adsorbate-free Ir(111), adsorbed product of the step WF6 → WF5* + F*, areal coverage of 0.98 per square nanometer / r2SCAN on r2SCAN+rVV10 geometries (remark: the product may have lower forms) / Φ_(surface+adsorbate): 6.50 eV